Simulation summary

Q: What does DFT-LDA give for a vanadium dopant on a Mo site in a sheet of MoSe₂ (25% V)?
A: The workfunction is 5.77 eV.

Task: estimate the r²SCAN result for a (010) slab of ordered Zr₀.₅Hf₀.₅O₂ in Pmmn, orthorhombic (3.5 Å film).
Answer: mean distance to the closest neighbouring atom 1.984 Å, extent of the slab's atomic coordinates along the surface normal 1.896 Å and minimum atomic pair distance r_min 1.972 Å

Q: What does r²SCAN give for VHfN₂ in Pmmn, orthorhombic?
A: The D(E) averaged from about 0.2 eV below to about 0.2 eV above EF is 0.449 states/eV per atom.

Task: estimate the GGA-PBE result for neutral Sb on the Ga site (site 2 of 4) in Al₂Ga₄P₅Sb in P1, triclinic (24-atom cell, from the pure elements) (remark: doubtful: it includes the strain energy of another functional's geometry).
Answer: formation enthalpy 3.13 eV

Q: What does DFT-LDA give for a (010) slab of ordered Mg₀.₅Zn₀.₅O in Pmc2₁, orthorhombic (5.6 Å film)?
A: The ionization potential is 5.70 eV.

Task: estimate the DFT-LDA result for ordered SnPbPBr₀.₅Cl₀.₅ in P2/m, monoclinic (remark: doubtful: it includes the strain energy of another functional's geometry).
Answer: mixing energy relative to SnPbPBr and SnPbPCl in the P2/m structure -0.030 meV per atom

Task: estimate the r²SCAN result for a (0001) slab of IrMn₃ in P6₃/mmc, hexagonal (6.1 Å film) (remark: doubtful: it includes the strain energy of another functional's geometry).
Answer: surface energy σ 3.03 J m-2

Q: What does r²SCAN give for zinc-blende Sn₀.₅Ge₀.₅ (remark: doubtful)?
A: The D(E) averaged from about 0.2 eV below to about 0.2 eV above EF is 0.026 states/eV per atom.

Task: estimate the PET-OMat-S+D3(BJ) (machine-learned potential) result for ordered Ga₀.₃₇₅Al₀.₆₂₅Sb₀.₃₇₅As₀.₆₂₅ in Cm, monoclinic.
Answer: E_form -0.22 eV/atom

Task: estimate the GGA-PBE result for Hf₂S in P6₃/mmc, hexagonal.
Answer: D(E) averaged from about 0.2 eV below to about 0.2 eV above EF 0.420 states/eV per atom

Task: estimate the SevenNet-0+D3(BJ) (machine-learned potential) result for a (100) slab of rutile (TiO₂) (11.6 Å film).
Answer: surface energy σ 1.03 J m-2
Experimentally, TiO2 (rutile, P42/mnm) has a mean surface energy of 2.2 J/m² (anhydrous surface).

Q: What does vdW-DF-cx give for an Al dopant on a Si site in Hg₂SiO₄ in Fddd, orthorhombic (1 in 4) (remark: doubtful)?
A: The total magnetization of the cell is 0.328 μB and the highest spin magnetic moment among all atomic sites is 0.035 μB.

Q: What does GGA-PBE give for a (112̄0) slab of CuPt-ordered In₀.₅Ga₀.₅P (8.1 Å film)?
A: The surface energy σ is 0.58 J m-2.

Task: estimate the r²SCAN result for a Ge dopant on a Ga site (site 2 of 2) in AlGa₂N₃ in R3, rhombohedral (1 in 16).
Answer: substitution energy 3.07 eV

Task: estimate the GGA-PBE result for CoLaTe in F4̄3m, cubic.
Answer: length of lattice vector a 6.548 Å, calculated density 7.699 g/cc, mean distance to the closest neighbouring atom 2.835 Å and mean La–neighbor distance (4 nearest neighbors) 2.835 Å

Task: estimate the PBE+D3(BJ) result for a (100) slab of Al₅NP₄ in Imm2, orthorhombic (3.7 Å film).
Answer: electron affinity (EA) 3.83 eV